DFT results

[r2SCAN on HSE06 geometries] Si, Co_Si defect, charge -2, spin 3/2, about Td symmetry, nucleus: Si with 4 Si at 2.36 Å, 5.44 Å from the atom with the most spin, mean of 6 alike (remark: sensitive to the k-mesh): Voronoi spin population of the atom = 0.001 electrons